Simulation summary

Within r2SCAN ΔSCF, a Cd$_{\mathrm{Te}}$ center in zinc-blende cadmium(II) telluride (F-43m, #216) (charge +2, atom: Cd with 4 Cd at 3.32 to 3.44 Å, part of the defect) (remark: such values missed their lab check, which had only other elements) is found to have a ΔBE(Cd 3d) vs. defect-free bulk of 1.25 eV, an initial-state Cd 3d binding-energy shift with respect to the pristine crystal of 0.91 eV and a final-state contribution to the Cd 3d core-level shift relative to the perfect crystal of 0.34 eV.

The Cd$_{\mathrm{Ga}}$-O$_{\mathrm{P}}$ associate in zinc-blende gallium monophosphide (charge 0, atom: Cd with 3 P at 2.50 Å and 1 O at 2.59 Å, part of the defect) was studied in HSE06 ΔSCF on r2SCAN geometries (remark: such values missed their lab check, which had only other elements; one k-point can split like atoms by about 0.3 eV), where its Cd 3d core-level binding energy shift relative to substitutional Cd on the Ga site in charge state -1 equals 0.85 eV.

The Cd$_{\mathrm{In}}$-S$_{\mathrm{P}}$ associate in ZB indium monophosphide (charge 0, atom: Cd with 3 P at 2.52 Å and 1 S at 2.70 Å, part of the defect) was studied in r2SCAN ΔSCF (remark: such values missed their lab check, which had only other elements; one k-point can split like atoms by about 0.3 eV), where its Cd 3d core-level binding energy shift relative to substitutional Cd on the In site in charge state -1 equals 0.53 eV, its Cd 3d BE shift due to initial-state effects, relative to the Cd-on-In defect at q = -1 equals 0.43 eV and its final-state screening term in ΔE$_{B}$(Cd 3d) relative to Cd_In(q = -1) equals 0.10 eV.